Relaxed structures from a DFT study of CH adsorbed on Ni-terminated δ-Ni2Si(100) (axes b < a < c) precovered with 15.3 Si per nm²

They can include metastable forms and reference structures, such as a clean host or a free molecule. Learned potentials proposed many of the starting structures, and made any amorphous part.

A slab (CHNi48Si40), relaxed in rev-vdW-DF2 with the first 32 atoms held:
90
Lattice="10.2355 0 0 -0.551 10.2207 0 0 0 22.5" pbc="T T F"
Ni 0.311 1.679 6
Ni 7.85 4.234 6
Ni 5.154 6.789 6
Ni 2.457 9.344 6
Ni 4.737 0.949 6.646
Ni 2.041 3.504 6.646
Ni 9.58 6.059 6.646
Ni 6.883 8.614 6.646
Si 9.008 0.055 6.872
Si 6.311 2.61 6.872
Si 3.615 5.165 6.872
Si 0.918 7.72 6.872
Si 2.542 1.332 7.232
Si -0.155 3.887 7.232
Si 7.384 6.443 7.232
Si 4.687 8.998 7.232
Ni 8.507 2.226 7.459
Ni 5.81 4.782 7.459
Ni 3.114 7.337 7.459
Ni 0.417 9.892 7.459
Ni 6.777 0.401 8.104
Ni 4.081 2.956 8.104
Ni 1.384 5.511 8.104
Ni 8.923 8.067 8.104
Ni 0.762 2.154 8.508
Ni 8.3 4.709 8.508
Ni 5.604 7.264 8.508
Ni 2.907 9.819 8.508
Ni 9.268 0.329 9.154
Ni 6.571 2.884 9.154
Ni 3.874 5.439 9.154
Ni 1.178 7.994 9.154
Si 4.996 1.222 9.275
Si 2.305 3.783 9.311
Si 9.84 6.334 9.273
Si 7.148 8.894 9.311
Si 8.774 2.497 9.71
Si 6.066 5.063 9.71
Si 3.37 7.618 9.714
Si 0.685 10.164 9.714
Ni 2.801 1.609 9.908
Ni 0.115 4.159 9.899
Ni 7.641 6.726 9.899
Ni 4.95 9.271 9.908
Ni 7.252 0.898 10.626
Ni 4.551 3.457 10.626
Ni 1.86 6.036 10.656
Ni 9.421 8.57 10.656
Ni 7.789 4.169 11.05
Ni 0.259 1.606 11.09
Ni 5.083 6.733 11.09
Ni 2.351 9.233 11.151
Ni 4.729 0.94 11.543
Ni 9.534 6.011 11.499
Ni 1.985 3.495 11.594
Ni 6.877 8.558 11.594
Si 6.261 2.556 11.978
Si 3.561 5.102 11.972
Si 8.397 10.218 11.973
Si 2.505 1.307 12.135
Si 10.001 3.839 12.129
Si 7.34 6.361 12.13
Si 0.829 7.627 12.083
Si 4.665 8.96 12.135
Ni 8.482 2.225 12.562
Ni 5.81 4.757 12.562
Ni 3.146 7.301 12.645
Ni 0.379 9.923 12.646
Ni 6.755 0.287 13.107
Ni 3.968 2.928 13.107
Ni 1.151 5.457 13.123
Ni 8.881 7.831 13.123
Si 2.488 9.377 13.689
Si 4.654 0.86 14.075
Si 0.121 1.393 14.06
Si 1.781 3.235 14.12
Si 7.58 3.949 14.134
Si 4.878 6.584 14.061
Si 6.628 8.34 14.121
Si 9.273 5.736 14.276
Si 8.064 1.66 14.792
Si 5.268 4.309 14.792
Si 2.294 6.788 14.756
Si -0.086 9.044 14.756
C 1.697 8.541 15.21
Si 6.462 0.031 15.504
Si 3.728 2.622 15.504
Si 0.993 4.989 15.555
Si 8.422 7.648 15.555
H 2.044 8.908 16.19

A slab (CHNi48Si40), relaxed in rev-vdW-DF2 with the first 32 atoms held:
90
Lattice="10.2355 0 0 -0.551 10.2207 0 0 0 22.5" pbc="T T F"
Ni 0.311 1.679 6
Ni 7.85 4.234 6
Ni 5.154 6.789 6
Ni 2.457 9.344 6
Ni 4.737 0.949 6.646
Ni 2.041 3.504 6.646
Ni 9.58 6.059 6.646
Ni 6.883 8.614 6.646
Si 9.008 0.055 6.872
Si 6.311 2.61 6.872
Si 3.615 5.165 6.872
Si 0.918 7.72 6.872
Si 2.542 1.332 7.232
Si -0.155 3.887 7.232
Si 7.384 6.443 7.232
Si 4.687 8.998 7.232
Ni 8.507 2.226 7.459
Ni 5.81 4.782 7.459
Ni 3.114 7.337 7.459
Ni 0.417 9.892 7.459
Ni 6.777 0.401 8.104
Ni 4.081 2.956 8.104
Ni 1.384 5.511 8.104
Ni 8.923 8.067 8.104
Ni 0.762 2.154 8.508
Ni 8.3 4.709 8.508
Ni 5.604 7.264 8.508
Ni 2.907 9.819 8.508
Ni 9.268 0.329 9.154
Ni 6.571 2.884 9.154
Ni 3.874 5.439 9.154
Ni 1.178 7.994 9.154
Si 4.999 1.225 9.31
Si 2.297 3.786 9.286
Si 9.849 6.343 9.316
Si 7.151 8.886 9.286
Si 8.778 2.482 9.727
Si 6.051 5.067 9.727
Si 3.367 7.628 9.695
Si 0.694 10.161 9.695
Ni 2.797 1.605 9.896
Ni 0.108 4.174 9.908
Ni 7.656 6.721 9.908
Ni 4.946 9.267 9.896
Ni 7.245 0.842 10.61
Ni 4.496 3.448 10.609
Ni 1.876 6.075 10.691
Ni 9.459 8.588 10.692
Ni 7.82 4.202 10.994
Ni 0.277 1.553 11.116
Ni 5.03 6.748 11.116
Ni 2.329 9.21 11.191
Ni 1.982 3.529 11.546
Ni 6.911 8.557 11.546
Ni 4.685 0.894 11.592
Ni 9.539 6.016 11.58
Si 6.23 2.524 11.868
Si 3.533 5.109 12.048
Si 8.406 10.19 12.048
Si 2.477 1.352 12.119
Si 10.012 3.79 12.131
Si 7.291 6.368 12.131
Si 0.84 7.638 12.119
Si 4.711 8.934 12.119
Ni 8.418 2.216 12.434
Ni 5.805 4.692 12.435
Ni 3.208 7.314 12.823
Ni 0.39 9.985 12.823
Ni 6.756 0.238 13.113
Ni 3.918 2.927 13.113
Ni 1.185 5.395 13.164
Ni 8.817 7.862 13.164
Si 2.527 9.418 13.602
Si 0.061 1.622 13.855
Si 5.111 6.536 13.855
Si 7.461 3.824 14.035
Si 9.117 5.57 13.96
Si 4.676 0.883 14.168
Si 1.752 3.36 14.22
Si 6.755 8.319 14.22
Si 8.085 1.614 14.742
Si 5.221 4.327 14.742
Si 1.976 7.117 14.683
Si 0.259 8.743 14.683
Si 3.691 2.659 15.525
Si 5.951 10.216 15.525
Si 1.013 5.277 15.684
Si 8.71 7.683 15.684
C 9.413 5.883 15.805
H 8.824 5.26 16.496

A slab (Ni48Si40), relaxed in rev-vdW-DF2 with the first 32 atoms held:
88
Lattice="10.2355 0 0 -0.551 10.2207 0 0 0 22.5" pbc="T T F"
Ni 0.311 1.679 6
Ni 7.85 4.234 6
Ni 5.154 6.789 6
Ni 2.457 9.344 6
Ni 4.737 0.949 6.646
Ni 2.041 3.504 6.646
Ni 9.58 6.059 6.646
Ni 6.883 8.614 6.646
Si 9.008 0.055 6.872
Si 6.311 2.61 6.872
Si 3.615 5.165 6.872
Si 0.918 7.72 6.872
Si 2.542 1.332 7.232
Si -0.155 3.887 7.232
Si 7.384 6.443 7.232
Si 4.687 8.998 7.232
Ni 8.507 2.226 7.459
Ni 5.81 4.782 7.459
Ni 3.114 7.337 7.459
Ni 0.417 9.892 7.459
Ni 6.777 0.401 8.104
Ni 4.081 2.956 8.104
Ni 1.384 5.511 8.104
Ni 8.923 8.067 8.104
Ni 0.762 2.154 8.508
Ni 8.3 4.709 8.508
Ni 5.604 7.264 8.508
Ni 2.907 9.819 8.508
Ni 9.268 0.329 9.154
Ni 6.571 2.884 9.154
Ni 3.874 5.439 9.154
Ni 1.178 7.994 9.154
Si 4.999 1.225 9.299
Si 2.302 3.78 9.3
Si 9.841 6.335 9.3
Si 7.145 8.89 9.3
Si 8.768 2.503 9.715
Si 6.072 5.058 9.715
Si 3.375 7.613 9.715
Si 0.678 10.168 9.715
Ni 2.805 1.61 9.904
Ni 0.108 4.165 9.905
Ni 7.647 6.72 9.905
Ni 4.951 9.276 9.904
Ni 7.251 0.901 10.636
Ni 4.554 3.456 10.636
Ni 1.857 6.011 10.635
Ni 9.396 8.566 10.635
Ni 0.263 1.627 11.075
Ni 7.801 4.182 11.074
Ni 5.105 6.738 11.075
Ni 2.409 9.293 11.075
Ni 4.72 0.93 11.574
Ni 2.023 3.485 11.575
Ni 9.561 6.04 11.576
Ni 6.865 8.596 11.575
Si 8.958 0.002 11.988
Si 6.261 2.557 11.99
Si 3.565 5.113 11.988
Si 0.868 7.667 11.987
Si 2.509 1.298 12.138
Si -0.189 3.852 12.139
Si 7.35 6.407 12.139
Si 4.655 8.963 12.138
Ni 8.506 2.225 12.55
Ni 3.113 7.337 12.548
Ni 0.417 9.891 12.549
Ni 5.809 4.781 12.55
Ni 6.688 0.309 13.13
Ni 3.994 2.863 13.13
Ni 1.298 5.419 13.13
Ni 8.835 7.976 13.13
Si 0.105 1.464 14.023
Si 7.644 4.017 14.025
Si 4.949 6.571 14.023
Si 2.252 9.128 14.024
Si 4.514 0.714 14.14
Si 1.818 3.268 14.137
Si 9.357 5.824 14.136
Si 6.66 8.38 14.138
Si 8.01 1.702 14.77
Si 5.314 4.257 14.77
Si 2.617 6.811 14.767
Si -0.081 9.367 14.767
Si 6.44 0.045 15.526
Si 3.743 2.6 15.526
Si 1.045 5.154 15.525
Si 8.584 7.709 15.525
